DFT results

| Formula | Space group | Theory | Result |
|---|---|---|---|
| In2GaPSb2 | I-4m2 | PBEsol | energy of formation -0.1 eV per atom |
| cubic Cu$_3$AgBr$_4$ | Pm$\bar{3}$m | r2SCAN | volume 21 Å³ per atom |